Computed values

| Formula | Symmetry | Case | Method | Remark | Result |
|---|---|---|---|---|---|
| capacitor stack at 0 V (film: wurtzite AlN (0001), both electrodes: Hf (0001)) | - | 8 cation planes thick, hcp Hf strained to fit the film, single domain | LDA on r2SCAN+rVV10 geometries | the same calculation in HSE06 missed its lab check; an interface reacted | electron barrier (interface that the polarization points away from) 2.01 eV; electron barrier (interface that the polarization points toward) 2.40 eV; hole barrier (interface that the polarization points away from) 2.32 eV; hole barrier (interface that the polarization points toward) 1.94 eV |
| hexagonal TaSi2 | P6222, hexagonal | Li impurity, chemical-potential range limited by precipitation of the pure elements or by vacancies forming spontaneously, without other compounds as competing phases | DFT-r2SCAN | this method missed its lab check; this route is in doubt | equilibrium activation energy of diffusion by Si vacancies, from its most stable site (Ta-rich) 2.12 eV; equilibrium activation energy of diffusion by Si vacancies, from its most stable site (Si-rich) 2.81 eV |
| AlN(0001) with 0.75 F per top-layer Al atom | - | Cl atom (bonded to Hf; one of 2 alike) of intact adsorbed HfCl4, areal coverage of 1.00 per square nanometer | r2SCAN ΔSCF on r2SCAN+rVV10 geometries | its lab check passed, but had no case like this; the slab has an unscreened polarization field; the slab's own field lowers the top's lines by roughly 0.55 eV against the substrate's; a bond of the surface opens | core-level Cl 2p3/2 binding energy (from the vacuum level of the adsorbate-free surface, calibrated to one measured line) 204.81 eV |
| gas-phase ion-pair formation e⁻ + AlMe2(NCO) → AlMe2⁺ + NCO⁻ + e⁻ | - | - | r2SCAN-D4//ωB97X-D3(BJ) | not checked against measurements | thermochemical threshold energy at 0 K 8.19 eV |
| orthorhombic TiSi | Pnma, orthorhombic | fluorine trapped by the silicon vacancy, F in 3-fold Ti coordination | DFT-r2SCAN | - | vibrational energy ħω of F in the fixed host (lowest of three modes) 24 meV; vibrational energy ħω of F in the fixed host (middle of three modes) 25 meV; vibrational energy ħω of F in the fixed host (highest of three modes) 56 meV |
| the aqueous reaction H2O + SiHF2(OH) → SiF2(OH)2 + H2 | - | undissociated molecules at 1 mol/L in pure water, no explicit solvent | PBE0-D3(BJ)/SMD//B3LYP-D4 | checked against only a few measurements | Gibbs energy of reaction at 25 °C -79.9 kJ/mol |
| gas-phase reaction InBr3 + NH3 → InBr2(NH2) + HBr | - | - | ωB97M(2)//PBE0-D3(BJ) | not checked against measurements | reaction enthalpy at 298 K 109.0 kJ/mol |
| Cu monomer on Cu(100) | - | - | transition-state theory on r2SCAN+rVV10 | this method missed its lab check on barriers; the prefactor is assumed, and may be tenfold off | rate per path of exchange with a surface atom (25 °C) 0.0011 s⁻¹; rate per path of exchange with a surface atom (100 °C) 1.5 s⁻¹; rate per path of exchange with a surface atom (250 °C) 5300 s⁻¹; rate per path of exchange with a surface atom (400 °C) 490000 s⁻¹ |